Simulation summary

the second intermediate in the aqueous cleavage of the Si-N bond of SiF3-NHSi(CH3)3 (a cluster model of SiCN) by H3PO4, 3 further explicit waters, etchant at 1 mol/L, associative path; at this point: adduct / ωB97M-V/SMD//B3LYP-D4 / Wiberg bond index of the Si–N bond to the leaving group 0.50 / IAO partial charge of the central Si 2.01 e / IAO charge on the leaving N -0.93 e / Wiberg bond index of the newly formed Si–O bond 0.65
the first intermediate in the aqueous cleavage of the Si-N bond of Si(OSiH3)3-NHSiH3 (a cluster model of silicon oxynitride) by HO2⁻ (keeping its O-O bond), 3 further explicit waters, etchant at 1 mol/L, associative path; at this point: adduct / ωB97M-V/SMD//B3LYP-D4 / Wiberg bond index of the Si–N bond to the leaving group 0.77 / IAO partial charge of the central Si 1.79 e / IAO charge on the leaving N -1.17 e